DFT results

rhenium-doped R3m InGaZnO4 with a dopant concentration of 1.4×10²¹ cm⁻³ (11.1% of the gallium sites) (Ga/Zn layer-ordered crystal, periodic neutral dopants on C_s sites, pristine r2SCAN cell, no SOC) was studied in DFT (r2SCAN) (remark: not checked against measurements; another form is close in energy, and other methods may prefer it), where its theoretical mean energy of the majority-spin Re d level in the gap (above the valence band edge) equals 1.45 eV, its theoretical bottom of the majority-spin Re d level in the gap (above the valence band edge) equals 1.21 eV, its theoretical top of the majority-spin Re d level in the gap (above the valence band edge) equals 1.63 eV, its filling of the majority-spin Re d level in the gap equals 100 % and its share on Re of the majority-spin Re d level in the gap equals 65 %.